Calculated properties

SCAN+rVV10 run on CdY2PbO6 (R3) finished: formation energy = -2.54 eV atom⁻¹
r²SCAN run on CSi9 (I-4) finished: formation energy = 0.05 eV atom⁻¹
PET-OMAD-S (machine-learned potential) run on Zn4STe3 (Amm2) finished: formation energy = -0.46 eV atom⁻¹
r²SCAN+SOC run on TiCuGe (P4/nmm) finished: formation energy = -0.48 eV atom⁻¹
SevenNet-l3i5 (machine-learned potential) run on SrPtZnAl2 (I4mm) finished: formation energy = -0.69 eV atom⁻¹
PET-OMAD-S+D3(BJ) (machine-learned potential) run on Cu2TlAlSeS3 (P1) finished: formation energy = -0.51 eV atom⁻¹
r²SCAN run on BeCd2ZnSe4 (R3m) finished: formation energy = -0.74 eV atom⁻¹
r²SCAN run on Zn2Hg2SSe3 (P3m1) finished: formation energy = -0.53 eV atom⁻¹
SCAN run on FeCu3Si6N6 (P-31m) (remark: doubtful: it includes the strain energy of another functional's geometry) finished: formation energy = 0.68 eV atom⁻¹
r²SCAN run on Co3In2Ge (Cmmm) finished: formation energy = 0.18 eV atom⁻¹
r²SCAN run on NbTiCN (P2/m) finished: formation energy = -1.24 eV atom⁻¹
r²SCAN run on Ta3VMo2 (P4/mmm) finished: formation energy = -0.12 eV atom⁻¹
PBEsol run on BaCl4 (P-1) finished: formation energy = -1.61 eV atom⁻¹
PBEsol run on AgCu2PS4 (I-42m) finished: formation energy = -0.29 eV atom⁻¹
MACE-MPA-0 (machine-learned potential) run on Cs2CuAuBr6 (I4/mmm) finished: formation energy = -1.08 eV atom⁻¹
AM05 run on MgAg2SiS4 (P-42m) finished: formation energy = -0.63 eV atom⁻¹
r²SCAN run on LaLi2InO4 (P-3m1) finished: formation energy = -2.28 eV atom⁻¹
PBEsol run on LaYPtGe (Amm2) finished: formation energy = -1.00 eV atom⁻¹
BLYP run on Ge4SSe2Te (P4/mmm) finished: formation energy = -0.16 eV atom⁻¹
HSE06 run on AuNi (Pm-3m) finished: formation energy = 0.22 eV atom⁻¹
HSE06 run on Sn5Ge3 (P1) finished: formation energy = 0.16 eV atom⁻¹
PBEsol run on RbSnAs (P3m1) finished: formation energy = -0.37 eV atom⁻¹
HSE06 run on KSrHf2O6 (P4/mmm) finished: formation energy = -2.91 eV atom⁻¹
vdW-DF2 run on Sr2HgI4 (R-3m) finished: formation energy = -1.78 eV atom⁻¹
PBEsol run on Zr2Ti2Pd3PtSi4 (Fmm2) finished: formation energy = -0.81 eV atom⁻¹
LDA run on Ga4AlN4As (Imm2) finished: formation energy = -0.81 eV atom⁻¹
PET-OMAD-S (machine-learned potential) run on TaHfMoP3 (R3) finished: formation energy = -1.01 eV atom⁻¹
PBEsol run on Cs2CaCdBi2 (P-4m2) finished: formation energy = -0.59 eV atom⁻¹
PBEsol+D3 run on BaLa2Se4 (Fd-3m) (remark: doubtful: it includes the strain energy of another functional's geometry) finished: formation energy = -1.96 eV atom⁻¹
r²SCAN run on YHfNb2Ge2 (P4mm) finished: formation energy = -0.67 eV atom⁻¹
PBEsol run on KRb3Br4F4 (Amm2) finished: formation energy = -1.89 eV atom⁻¹
r²SCAN+rVV10 run on NbZrSnSe6 (R3) finished: formation energy = -0.93 eV atom⁻¹